ZrPt2Se5Te [Cm], freestanding sheet, 1 layer by TASK (remark: doubtful) -> electron affinity 4.2 eV
Cd2ZnWO6 (010) [P2_1/c], 5.5 Å film by DFT-PBEsol -> electron affinity 4.3 eV
YAl3O6 (100) [C2/c], 9.6 Å film by DFT (LDA) -> electron affinity 2.7 eV
BaCdBiF, slab model of the (100) surface, about 9 Å thick (on the ordered crystal's own axes), with P for the outermost Bi by DFT-r2SCAN -> electron affinity 1.7 eV